Computed values

r²SCAN run on Ba2Ru3O9 [I23] finished: ΔEf = -1.8 eV per atom
r2SCAN+rVV10 run on KBaBi2O6 [Fm-3m] finished: ΔEf = -1.7 eV per atom
HSE06 run on ZnTi3O7 [Cc] finished: ΔEf = -2.8 eV per atom
r2SCAN+rVV10 run on Sr2Mg2CrH8 [R-3m] finished: ΔEf = -0.3 eV per atom